Computed values

formula & functional & remark & result \\
\hline
P63/mcm Hf5Ge3(10-10) on I4/m Hf5Te4(110) & r²SCAN+rVV10 & - & work of interfacial separation 2.34 J/m²; minimum atom–atom distance between film and substrate 2.84 Å; work function of Hf5Ge3 minus that of Hf5Te4 0.348 eV \\
Si(111)/PbTi3O7(001) interface & r²SCAN+rVV10 & - & work of interfacial separation 2.14 J/m²; minimum atom–atom distance between film and substrate 1.68 Å; dipole potential step across the interface 1.62 eV \\
Pmc21 ScAlN2(100) [wurtzite (11-20)] on P63/mmc MoSe2(0001) & r²SCAN+rVV10 & - & work of interfacial separation 0.552 J/m²; minimum atom–atom distance between film and substrate 3.02 Å; dipole potential step across the interface -0.833 eV \\
AlF3(01-12)/rhombohedral InSe(0001) interface & r²SCAN+rVV10 & - & work of interfacial separation 0.194 J/m²; minimum atom–atom distance between film and substrate 3.00 Å; dipole potential step across the interface 0.0782 eV \\
Fm-3m Pt(100) on Fm-3m TiC(100) & r²SCAN+rVV10 & - & work of interfacial separation 3.61 J/m²; minimum atom–atom distance between film and substrate 2.11 Å; work function of Pt minus that of TiC 1.23 eV \\
Pt(111)/PdCoO2(01-15) interface & r²SCAN+rVV10 & - & work of interfacial separation 2.72 J/m²; minimum atom–atom distance between film and substrate 2.57 Å; work function of Pt minus that of PdCoO2 1.52 eV \\
monoclinic HfO2(111)/AgCu2PS4(010) interface & r²SCAN+rVV10 & - & work of interfacial separation 0.564 J/m²; minimum atom–atom distance between film and substrate 1.99 Å; dipole potential step across the interface -0.128 eV \\
CoGa(110)/trigonal La2O3(0001) interface, coincidence cell 3 & r²SCAN+rVV10 & this method failed a lab check: work of separation & work of interfacial separation 0.918 J/m² \\
BaSiN2(010)/ThO2(110) interface & r²SCAN+rVV10 & - & work of interfacial separation 0.869 J/m²; minimum atom–atom distance between film and substrate 2.64 Å; dipole potential step across the interface -0.870 eV \\
CoSi2(110)/NaAlF4(010) interface & r²SCAN+rVV10 & this method failed a lab check: work of separation & work of interfacial separation 0.350 J/m² \\
Pt(111) in contact with tetragonal zirconia-type HfO2(001) & r²SCAN+rVV10 & this method failed a lab check: a work of adhesion's change between two substrates & work of separation (WoS) 1.38 J/m²; W_adh (upper limit 2 × metal surface energy) 1.38 J/m²; wetting angle θ 110 deg \\
ZrN(100)/ZrC(100) interface & r²SCAN+rVV10 & - & work of interfacial separation 4.17 J/m²; minimum atom–atom distance between film and substrate 2.26 Å; work function of ZrN minus that of ZrC -1.78 eV \\
MoO3(100)/Se(10-10) interface & r²SCAN+rVV10 & - & work of interfacial separation 0.176 J/m²; minimum atom–atom distance between film and substrate 2.88 Å; dipole potential step across the interface 1.14 eV \\
TaMoN(001)/CaSc2O4(001) interface & r²SCAN+rVV10 & this method failed a lab check: work of separation & work of interfacial separation 1.86 J/m² \\
Cu3Au(111) on Nb2O5(100) (B-type pentoxide structure) & r²SCAN+rVV10 & this method failed a lab check: a work of adhesion's change between two substrates & work of separation (WoS) 0.700 J/m²; W_adh (upper limit 2 × metal surface energy) 0.698 J/m²; wetting angle θ 125 deg \\
I41/amd Sn(110) on Pm-3m ErMg(110), fit 2 & r²SCAN+rVV10 & - & work of interfacial separation 2.21 J/m²; minimum atom–atom distance between film and substrate 2.92 Å; work function of Sn minus that of ErMg 0.743 eV \\
Ag(100)/CaHI(001) interface & r²SCAN+rVV10 & this method failed a lab check: work of separation & work of interfacial separation 0.399 J/m² \\
P63/mmc Sm(0001) on C2/c Cu6Sn5(110) & r²SCAN+rVV10 & - & work of interfacial separation 2.66 J/m²; minimum atom–atom distance between film and substrate 2.75 Å; work function of Sm minus that of Cu6Sn5 -1.08 eV \\
Mg(0001)/La2Hf2O7(110) interface & r²SCAN+rVV10 & this method failed a lab check: work of separation & work of interfacial separation 0.557 J/m² \\
zinc-blende BN(110)/InTaO4(110) interface & r²SCAN+rVV10 & - & work of interfacial separation 1.99 J/m²; minimum atom–atom distance between film and substrate 1.50 Å; dipole potential step across the interface 0.985 eV \\
Co2FeGa(110)/Au(110) interface & r²SCAN+rVV10 & - & work of interfacial separation 3.03 J/m²; minimum atom–atom distance between film and substrate 2.57 Å; work function of Co2FeGa minus that of Au -0.312 eV \\
I4/mmm In(110) on I-42m V3S(110) & r²SCAN+rVV10 & - & work of interfacial separation 2.02 J/m²; minimum atom–atom distance between film and substrate 2.75 Å; work function of In minus that of V3S 0.529 eV \\
Ba2MgWO6(100)/Pb2OClF(010) interface & r²SCAN+rVV10 & - & work of interfacial separation 0.500 J/m²; minimum atom–atom distance between film and substrate 2.59 Å; dipole potential step across the interface 0.382 eV \\
P4/mmm FePt(001) on C2/m Ga2O3(100) & r²SCAN+rVV10 & this method failed a lab check: work of separation & work of interfacial separation 1.38 J/m² \\